formula & symmetry & system & theory & remark & result \\
\hline
Sr2RhAgN & P4/mmm & - & HSE06 hybrid DFT & - & density of states within about 0.4 eV of the Fermi level 0.345 states/eV per atom; shear modulus (Hill average) 35.31 GPa; Young's modulus (Hill average) 89.93 GPa; elastic constant C11 102.3 GPa; elastic constant C12 20.89 GPa; elastic constant C13 33.45 GPa \\
ordered YNi2Sn0.5Ge1.5 & P-4m2, tetragonal & neutral germanium on the nickel site (Ge_{Ni}) (site 2 of 3), 30-atom cell & r²SCAN+rVV10 & - & density of states within about 0.4 eV of the Fermi level 0.443 states/eV per atom \\
Zr3VS8 & R-3m & - & v2-sregTM & - & density of states within about 0.4 eV of the Fermi level 0.288 states/eV per atom; spin polarisation near the Fermi level 81.37 %; largest spin moment on one atom 1.052 μB \\
Pt2Mo5Nb & P-4m2, tetragonal & - & DFT (PBEsol) & - & density of states within about 0.4 eV of the Fermi level 1.049 states/eV per atom \\
CoCr2 & I4/mmm, tetragonal & neutral chromium monovacancy (V_{Cr}), 27-atom cell & DFT-LDA & - & density of states within about 0.4 eV of the Fermi level 1.131 states/eV per atom \\
CrZr2LaN4 & P21/m, monoclinic & phosphorus at the nitrogen position (P_{N}) (next to 1 Cr), 1 in 16 & vdW-DF-cx & - & density of states within about 0.4 eV of the Fermi level 0.498 states/eV per atom; spin polarisation near the Fermi level 1.96 %; net spin moment of the cell 2.07 μB; largest spin moment on one atom 1.321 μB \\
ordered TaVGe0.5Si0.5 & P4mm, tetragonal & - & HISS & - & density of states within about 0.4 eV of the Fermi level 0.354 states/eV per atom \\
Al3AgLa12 & P4/mmm, tetragonal & neutral lanthanum monovacancy (V_{La}) (site 2 of 5), 32-atom cell & r2SCAN meta-GGA & - & density of states within about 0.4 eV of the Fermi level 1.225 states/eV per atom \\
MnBa2O4 & I4/mmm, tetragonal & lead at the barium position (Pb_{Ba}), 1 in 10 & HSE12s & not the ground state & density of states within about 0.4 eV of the Fermi level 0.054 states/eV per atom; spin polarisation near the Fermi level 25.87 %; net spin moment of the cell 15 μB; largest spin moment on one atom 2.857 μB \\
AlRh9V2 & P4/mmm, tetragonal & neutral vanadium monovacancy (v_{V}), 48-atom cell & DFT-LDA & - & density of states within about 0.4 eV of the Fermi level 0.931 states/eV per atom \\
ScCu4Al & F-43m & neutral Cu-on-Sc antisite, 24-atom cell & MS-PBEl & - & density of states within about 0.4 eV of the Fermi level 0.368 states/eV per atom \\
Cu5Rh2 & P-1, triclinic & gold at the copper position (Au_{Cu}) (next to 8 Cu and 4 Rh), 1 in 20 & optPBE-vdW & - & density of states within about 0.4 eV of the Fermi level 0.969 states/eV per atom \\